NiCu2Be3 (P-3m1), (10-10) surface, no spin by r²SCAN -> surface energy per unit area 2.22 J/m^2
Ta₇Se₂S (P4/nmm, No. 129) by r²SCAN+rVV10 -> shear modulus 53 GPa, tensile modulus 134 GPa